{"formula": "AuRb4I3", "sg": "Cmmm", "xc": "DFT-r2SCAN", "electron effective mass [m_e]": 0.79}
{"formula": "Cd2YSnN", "sg": "P4/mmm", "xc": "PET-OMat-S (machine-learned potential)", "elastic constant C44 [GPa]": 31.48, "Poisson's ratio (Hill average)": 0.313, "longitudinal speed of sound in a polycrystal [km/s]": 3.955, "transverse speed of sound in a polycrystal [km/s]": 2.065, "elastic Debye temperature [K]": 249.0}